r²SCAN+SOC run on GaAl5Sb5As (Cm, No. 8) finished: volume = 28.2 Å³/atom
DFT-HSE06 run on TaW3Si8 (Pmmm) finished: calculated band gap = 0.00 eV
DFT (LDA) run on ZnNi2In (P4/mmm) finished: density of states within about 0.2 eV of the Fermi level = 0.547 states/eV per atom, mean Fermi velocity = 4.875 10⁵ m/s
r²SCAN+D3(BJ)-ATM run on BaGeTeO6 (P-6c2, No. 188) finished: volume = 14.5 Å³/atom
GW (G0W0@HSE06) run on ordered Sn0.125Si0.875 (Cm, No. 8), +1.6% biaxial strain parallel to (001), zero out-of-plane strain finished: calculated smallest direct gap = 1.241 eV
DFT-r2SCAN run on PtSn2S3Se3 (P3m1, No. 156) (remark: doubtful: it includes the strain energy of another functional's geometry) finished: formation energy = -0.43 eV/atom
HSE06+D3(BJ) run on BiSb3SeTe5 (Pm) finished: volume = 30.0 Å³/atom
EAM (force field) run on Mg4PdAl (I422, No. 97) finished: volume = 20.6 Å³/atom
DFT-HSE06 run on Ti2Si (P-62m, No. 189) finished: density of states within about 0.2 eV of the Fermi level = 0.353 states/eV per atom
DFT-HSE06 run on Cs2SeN2 (R-3m, No. 166) finished: volume = 32.3 Å³/atom
DFT-HSE06 run on Ir5Al3 (Cmmm), on the lattice of Pt5Al3 finished: calculated band gap = 0.00 eV
DFT-PBEsol run on ScPdIn2 (P4/mmm) finished: resistivity times mean free path, ρλ (in the basal plane) = 10.77 10⁻¹⁶ Ω m², resistivity times mean free path, ρλ (along c) = 12.25 10⁻¹⁶ Ω m², Poisson's ratio (Hill average) = 0.329, longitudinal speed of sound in a polycrystal = 4.214 km/s, transverse speed of sound in a polycrystal = 2.128 km/s, elastic Debye temperature = 264.6 K
DFT-PBEsol run on ordered Al0.8Ga0.2N (Immm, No. 71), (001)-plane biaxial strain: -1.2% (remark: without LO-TO splitting) finished: highest zone-center phonon frequency = 781 cm-1
DFT (LDA) run on Nb2Ni (I4/mcm) finished: density of states within about 0.4 eV of the Fermi level = 1.087 states/eV per atom
DFT-r2SCAN run on BaAuAgGe2 (F222, No. 22) finished: density of states within about 0.4 eV of the Fermi level = 0.369 states/eV per atom
HSEsol+SOC run on Sr2Ir2InSi (P4mm, No. 99) finished: volume = 23.7 Å³/atom
MACE-MPA-0 (machine-learned potential) run on Cs2V2TeSSe4 (P1, No. 1) finished: shear modulus (Hill average) = 4.65 GPa, Young's modulus (Hill average) = 12.03 GPa, highest zone-centre vibration of the computed cell = 365.6 cm⁻¹, energy of mixing from CsVSSe2 and CsVTeSe2 in the P-1 structure = 2.066 meV/atom, Poisson's ratio (Hill average) = 0.294, longitudinal speed of sound in a polycrystal = 1.962 km/s
DFT-r2SCAN run on CoSn2 (Fm-3m) finished: lattice constant a = 6.145 Å, density = 8.484 g/cm³, mean distance to the nearest neighbour = 2.661 Å, mean distance from Sn to its 4 nearest neighbours = 2.661 Å
DFT-r2SCAN run on RuCo4Al5 (P4/mmm, No. 123) finished: lattice constant a = 2.863 Å, lattice constant c = 14.28 Å, density = 6.692 g/cm³, mean distance to the nearest neighbour = 2.467 Å
HSE06+BSE run on GaSiO3 (P-31m, No. 162) finished: refractive index at 589 nm with excitons = 1.938
DFT-HSE06 run on Rb2YScS4 (P2/m, No. 10) finished: calculated band gap = 2.98 eV
DFT-r2SCAN run on AlB3SbAs3 (Pm) finished: volume = 17.0 Å³/atom
DFT-PBEsol run on Cr4Zn (I4/m, No. 87) finished: elastic constant C33 = 387.2 GPa, elastic constant C44 = 83.50 GPa, Poisson's ratio (Hill average) = 0.342, longitudinal speed of sound in a polycrystal = 6.649 km/s, transverse speed of sound in a polycrystal = 3.261 km/s, elastic Debye temperature = 482.1 K
PBEsol+DMFT run on CsVTe2 (C2/c, No. 15) finished: largest lasting moment of a d shell in the paramagnet = 1.755 μB, largest instantaneous moment of a d shell = 2.431 μB